First-principles data

compound; system; method; remark; Ru 3d5/2 core-level binding energy relative to E_F (calibrated against one experimental peak) [eV]; Ru 3d5/2 binding energy shift relative to the substrate peak [eV]
Ru(0001), with a full layer of H in fcc hollows; "surface Ru atom (bonded to 2 H and 9 Ru, and to 2 C of the adsorbate; 0.2 Å above the adsorbate-free surface's top heavy atom) beside reacted C2H2 (turned into C2H3 (with H from the slab, on Ru)), coverage 0.99 per nm²"; PBEsol ΔSCF on r2SCAN+rVV10 geometries; other products may be lower; 279.97; -0.02